Compound	Symmetry	System	Functional	Remark	Defect formation energy [eV]
BaPbZr2O6	Cm	neutral H interstitial, 30-atom cell, from the pure elements	r²SCAN+rVV10	-	1.62
Ti2Pd2InGa	P-6m2, hexagonal	neutral Va_{Ga}, 36-atom simulation cell, with respect to the elemental phases	PBEsol	-	1.29
HfTi3Cu2	P4mm	neutral Cu vacancy (13-fold site), 24-atom cell, from the pure elements	r²SCAN	-	1.45
ZnNbF6	P312, trigonal	neutral Ar_{i}, 24-atom simulation cell, with respect to the elemental phases	BEEF-vdW	doubtful: it includes the strain energy of another functional's geometry	3.48
Hf3PdNiSi3	Amm2, orthorhombic	neutral Va_{Hf} (next to 6 Hf, 4 Ni and 5 Si), 48-atom simulation cell, with respect to the elemental phases	r²SCAN+SOC	doubtful: it includes the strain energy of another functional's geometry	3.87
CaMg2AsSb	P3m1, trigonal	neutral Ca_{Mg} (4-fold site), 45-atom simulation cell, with respect to the elemental phases	r²SCAN	-	-0.19
Zr2Nb	P4/nmm	neutral Zr vacancy (13-fold site), 24-atom cell, Nb-rich	HSE06	doubtful: it includes the strain energy of another functional's geometry	2.86
Na4MgSi2Se6	C2, monoclinic	neutral Se_{Na} (site 1 of 4), 26-atom simulation cell, with respect to the elemental phases	TM	doubtful: it includes the strain energy of another functional's geometry	3.59
Ba6PdAu2Ag	R3	neutral Ag-on-Au antisite (next to 6 Ba and 1 Pd), 30-atom cell, from the pure elements	r²SCAN	doubtful: it includes the strain energy of another functional's geometry	1.24
BeHgS2	R3m, rhombohedral	neutral Hg_{i}, 28-atom simulation cell, with respect to the elemental phases	PBEsol	-	2.36
MgLaRh4	F-43m, cubic	neutral Va_{Rh}, 24-atom simulation cell, with respect to the elemental phases	r²SCAN	-	1.40
Co3Ni5	Pmm2	neutral Co-on-Ni antisite (site 5 of 5), 32-atom cell, Co-rich	MACE-MPA-0 (machine-learned potential)	-	-0.02